DFT results

Compound & Symmetry & System & Theory & Remark & Result \\
\hline
NbWAlC & P6_3mc & neutral antisite aluminum on the tungsten sublattice, 32-atom cell & PBE & - & DOS within ~0.4 eV of E_F 0.429 states/eV per atom \\
hP12-tungsten diboride & P6_3/mmc & - & PBEsol & - & DOS within ~0.4 eV of E_F 0.271 states/eV per atom \\
Ge5C3 & P-43m & - & PBE & - & Voigt-Reuss-Hill Poisson ratio ν_VRH 0.200; Vickers hardness (empirical model) 14.06 GPa; speed of sound (longitudinal, polycrystalline) 6.676 km s⁻¹; transverse acoustic velocity v_T in polycrystalline form 4.087 km s⁻¹; Debye temperature Θ_D from the average sound velocity 546.4 K \\
AuAlTe2 & P3m1 & - & LDA & - & DOS within ~0.2 eV of E_F 0.268 states/eV per atom; mean Fermi velocity ⟨v_F⟩ 3.099 10⁵ m/s \\
rhombohedral barium metatitanate & - & neutral barium vacancy, 35-atom cell, from the pure elements & PBE & doubtful: it includes the strain energy of another functional's geometry & E_f 8.44 eV \\
(11-20) MgZn2S3 surface & R3m & 7.7 Å film & PBE & doubtful: it includes the strain energy of another functional's geometry & surface formation energy 0.41 J/m2 \\
Sn2SSe3 & Pc & 2D sheet, 2 layers & r2SCAN & doubtful & E_vac − E_CBM 5.16 eV \\
RuCoSi2 & P21 & (001) surface, 9.1 Å film & PBEsol & - & net spin moment 0.00 μB per atom \\
Mg2B2O5 & P-1 & - & HSE06 & - & calculated largest spacing between adjacent energy levels near the Fermi level 6.957 eV; calculated energy gap between occupied and unoccupied states 6.957 eV \\
In2AsSb & P3m1 & - & PBE & doubtful: the k-mesh, or the interpolation on it, may be too coarse & shear modulus (VRH average) 18.75 GPa; Young's modulus E in the Hill approximation 48.86 GPa; single-crystal elastic constant C11 65.92 GPa; single-crystal elastic constant C12 34.59 GPa; Voigt-Reuss-Hill Poisson ratio ν_VRH 0.302; speed of sound (longitudinal, polycrystalline) 3.515 km s⁻¹ \\
Pt2S2SeTe & Cm & (010) surface, 3.8 Å film & PBE & - & ionization potential 4.79 eV \\
(100) β-gallium sesquioxide surface & C2/m & 6.1 Å film & PBE & - & ionization potential 7.05 eV \\
(110) gamma''-iron mononitride surface & - & 10.3 Å film & LDA & doubtful & E_vac − E_F 5.48 eV \\
Al2SeS & P-6m2 & aluminum-site tin (next to 1 Al and 3 S), 1 in 16 & LDA & doubtful & net spin magnetisation per cell 0.000 Bohr magnetons; largest on-site spin moment 0.000 Bohr magnetons \\
SnSi & P1 & - & r2SCAN & doubtful: it includes the strain energy of another functional's geometry & ΔE_mix vs. R-3 Si and R-3 Sn 127.9 meV/atom \\
YSc3Si6N8O6 & Cm & - & r2SCAN & - & calculated bandgap 2.93 eV \\
TaW3Si8 & Fmmm & neutral silicon vacancy (next to 5 Si, 2 Ta and 3 W), 24-atom cell & PBE & - & DOS within ~0.4 eV of E_F 0.360 states/eV per atom \\
NiCuAl & P3m1 & - & PET-OMat-S (machine-learned potential) & - & formation energy per atom -0.23 eV atom⁻¹ \\
GeSi2O6 & C2 & silicon-site gallium, 1 in 8 & SevenNet-0 (machine-learned potential) & - & substitution energy E_sub 4.94 eV \\
Hg2SeTe & P3m1 & (11-20) surface, 4.6 Å film & PBE & - & E_vac − E_CBM 3.90 eV \\
MgHf2N3I & P4/mmm & (110) surface, 6.7 Å film & LDA & - & ionization potential 4.86 eV \\
YLuO3 & P3m1 & yttrium-site titanium, 1 in 6 & PBE & doubtful & net spin magnetisation per cell 0.997 Bohr magnetons \\
B11SiAs2 & C2/m & close pair & LAK & doubtful: it includes the strain energy of another functional's geometry & E(pair) − E(isolated defects) 0.727 eV \\
In5P4As & I-4m2 & - & PBE & - & mean atomic volume 27.1 Å³ per atom \\